Computed values

RhSe2 (Pnma), (101) surface by PET-MAD → non-dissociative CH₄ adsorption energy for structures optimised and evaluated with a machine-learning interatomic potential -0.20 eV
L12 MnPt₃, (111) surface by PET-MAD → non-dissociative CH₄ adsorption energy for structures optimised and evaluated with a machine-learning interatomic potential -0.24 eV
AcAs5 (P21/m), (100) surface by PET-MAD → non-dissociative CH₄ adsorption energy for structures optimised and evaluated with a machine-learning interatomic potential -0.45 eV
Cr-Co-Pt compound CrCoPt₂ (P4/mmm), (111) surface by PET-MAD → non-dissociative CH₄ adsorption energy for structures optimised and evaluated with a machine-learning interatomic potential -0.27 eV